Computed values

| Formula | Space group | System | Functional | Remark | Result |
|---|---|---|---|---|---|
| aqueous oxidation of the Si-Si bond of SiF-Si across the dimer of a nine-atom cage cut from Si(100) and capped with H (a cluster model of silicon) by HO2⁻ | - | reactants plus 3 explicit H2O, etchant conc. 1 M, multistep oxidative route | LC-ωPBE-D3(BJ)/SMD//B3LYP-D4 | this method missed its lab check; the change with temperature is unreliable; rough, as its top isn't a saddle | log10 of the Eyring rate constant per bond (s⁻¹) at 80 °C and 1 M etchant 7.2 |
| zinc-blende ZnS(110), with one H2S for each top Zn, a third of them split into SH and H | - | Si atom (in Cl5Si2; bonded to 3 Cl and Si) of the adsorbed product of the step S-H* + Si2Cl6 → S-Si(SiCl3)Cl2* + HCl (SiCl3 = trichlorosilyl), coverage 0.82 per nm² | r²SCAN ΔSCF on r²SCAN+rVV10 geometries | not checked against measurements; the surface is metastable, as it has a lower form; the product may have lower forms | Si 2p3/2 binding energy minus that of Si bonded to 3 Cl and Si in gaseous Si2Cl6 -1.44 eV; initial-state contribution to the Si 2p3/2 core-level shift relative to Si bonded to 3 Cl and Si in gas-phase Si2Cl6 -0.40 eV; final-state contribution to the Si 2p3/2 core-level shift relative to Si bonded to 3 Cl and Si in gas-phase Si2Cl6 -1.04 eV |
| rutile SnO2 | - | nearest-neighbor Zn_Sn–N_O pair, charge +2, spin 1/2, about C1 symmetry, nucleus: Zn with 3 O at 1.86 to 1.91 Å and 1 N at 2.17 Å, part of the defect, 2.17 Å from the atom with the most spin | DD-PBE0 on HSE06 geometries | - | quadrupole coupling constant of ⁶⁷Zn 39.1 MHz; Voronoi spin population of the atom 0.031 electrons |
| bare Mo(110) | - | band of the C-H stretch of CH3 bonded to Mo and Si (the higher in wavenumber of 2 such; 2 modes per cell) at the reacting site after the step SiMe3(NMe2) → SiMe3* + NMe2*, 1.1 nm² cell | DFT-PBEsol | the product may have lower forms | average length of the stretching bonds 1.104 Å |
| a-InGaZnO (In:Ga:Zn = 1:4:1) | - | O atom (bonded to 1 In, 1 Ga and 1 Zn at 1.88 to 2.04 Å), pristine, quenched model 7 | LAK on r²SCAN geometries | such values missed their lab check; a learned potential made the glass | ¹⁷O C_Q 3.95 MHz |
| subsurface interstitial H under the ferromagnetic Ni(111) surface | - | the most weakly bound atom of an adsorbed layer of 14.7 H atoms/nm² (7 per cell), with the others left on the surface, most stable site up to 2.15 Å deep | rev-vdW-DF2 | - | H vibrational frequency (lowest of three modes, frozen lattice) 765 1/cm; middle of three vibrational eigenfrequencies with only the H atom free to move 826 1/cm; highest of the three vibrational frequencies of H (host atoms fixed) 878 1/cm |
| gas-phase oxidative addition of HBr to Pt(CH3)2 to form PtH(CH3)2Br | - | - | PBE0-D3(BJ)//ωB97X-D3(BJ) | the same calculation in ωB97M-V missed its lab check on transition metals' reaction enthalpies; the path may end in a higher isomer of the product | enthalpy of reaction at 298 K -117.3 kJ/mol |
| clean Ir(111) surface | - | band of the bend of CH bonded to two C and Ir (the 2nd highest in wavenumber of 5 such; one mode per cell) at the reacting site after the step RuCp2 → Ru(C5H5)* + C5H5*, cell area 1.0 nm² | rev-vdW-DF2 | such values missed their lab check in r2SCAN+rVV10; the product may have lower forms | harmonic frequency 1218 1/cm |
| amorphous Ga-Zn oxide (Ga:Zn = 1:2) | - | O atom (bonded to 1 Ga and 3 Zn at 1.85 to 2.32 Å), defect-free, quenched sample 3 | LAK on r²SCAN geometries | such values missed their lab check; a learned potential made the glass | ¹⁷O C_Q -3.21 MHz |
| 4H-SiC | P63mc | vanadium-on-Si substitution next to a F-on-C substitution, 4H polytype, charge 0, spin 1, on the hexagonal site of Si and the quasi-cubic site of C, about Cs symmetry, nucleus: Si with 4 C at 1.85 to 1.91 Å, 3.07 Å from the atom with the most spin, mean of 2 alike | DFT-HSE06 | - | Voronoi spin population of the atom 0.009 electrons; spin-up minus spin-down s occupation in the atom's PAW sphere 0.003 electrons; p-orbital spin population in the atom's PAW sphere 0.004 electrons |
| one Se atom on free-standing single-layer 1H-MoS2 bearing one top-face O-for-S substitution | - | - | RPBE-D3(0) on r²SCAN+rVV10 geometries | r2SCAN+rVV10 missed the one such barrier measured; bonds of the sheet break open; new bonds form within the sheet; the atom probably desorbs more easily than it passes; partly strain, at r2SCAN+rVV10's lattice constant | E_b (from above, from the landing site) 7.43 eV; penetration barrier from the lower side, relative to the initially adsorbed state 7.42 eV |
| CdSe | F-43m | in shear on (111) along [1-10], other stresses relaxed | DFT-r2SCAN | - | stored elastic energy under 1.4% shear deformation 0.2 meV atom⁻¹; stored elastic energy under 3.5% shear deformation 1.2 meV atom⁻¹; stored elastic energy under 7% shear deformation 4.7 meV atom⁻¹; stored elastic energy under 10.5% shear deformation 10.5 meV atom⁻¹; stored elastic energy under 14% shear deformation 18.2 meV atom⁻¹; stored elastic energy under 17.5% shear deformation 27.7 meV atom⁻¹ |